Calculated properties

IrNi$_{5}$ in P$\bar{6}$2m, neutral missing iridium atom, periodic cell with 36 atoms | BEEF-vdW | electronic DOS in a window of about ±0.4 eV centered on the Fermi energy: 1.501 states/eV per atom | spin polarization near the Fermi level: -52.16 % | total magnetization of the cell: 24.08 μ_B | highest spin moment of any atom: 0.817 μ_B
AgAl$_{3}$Ti$_{2}$ in R$\bar{3}$m | HSE06 | electronic DOS in a window of about ±0.4 eV centered on the Fermi energy: 0.378 states/eV per atom | spin polarization near the Fermi level: -43.17 %
Ir$_{7}$Zr in Fm$\bar{3}$m, neutral missing iridium atom (next to 12 Ir), periodic cell with 32 atoms | vdW-DF-cx | electronic DOS in a window of about ±0.4 eV centered on the Fermi energy: 0.759 states/eV per atom
Mo$_{13}$Ti$_{3}$ in Amm2 | PBEsol | electronic DOS in a window of about ±0.4 eV centered on the Fermi energy: 0.613 states/eV per atom